Computed values

GW (G0W0@r2SCAN) gives Sr2SnS3Se (Ama2) a computed smallest direct gap of 3.960 eV.

GFN1-xTB (tight binding) gives Ge (P43212) (+1.5% biaxial strain in the (001) plane) a computed smallest direct gap of 0.465 eV.

When unstrained AlAs (zincblende, F-43m) is measured, the smallest direct gap is 3.03 eV (300 K, excitonic gap, high impurity content, photoluminescence). DFT-HSE06 gives zinc blende aluminium arsenide (F-43m) (ε_biax = -1% in the (111) plane) a computed smallest direct gap of 2.969 eV.

rVV10 gives TlKRb2I4 (P2/m) (uniaxially strained by +2.4% along [100]) a computed smallest direct gap of 3.223 eV.

GW (G0W0@r2SCAN) gives MgPdF6 (R-3) a computed smallest direct gap of 5.525 eV.

DFT-HSE06 predicts that BaRaSe2 (R-3m) has a computed smallest direct gap of 3.095 eV.

HISS predicts that ordered AlSb0.25P0.75 (P21) has a computed smallest direct gap of 1.501 eV.

HSE06+D3(BJ) predicts that AlBiO3 (R-3) has a computed smallest direct gap of 4.555 eV.

DFT-PBEsol predicts that half-Heusler VCoSn (F-43m) has a computed smallest direct gap of 1.155 eV.

DFT-HSE06 predicts that InPO2S2 (P1) has a computed smallest direct gap of 4.135 eV.

DD-RSH-CAM+SOC predicts that ordered Cs1.5Rb0.5Te (P-4m2) (ε_biax = -1.5% in the (001) plane) has a computed smallest direct gap of 3.490 eV.

r2SCAN+rVV10 predicts that Zn2Hg2BeSe5 (I-4m2) ([100] axis strained by +2.4%, remaining dimensions unchanged) has a computed smallest direct gap of 0.688 eV.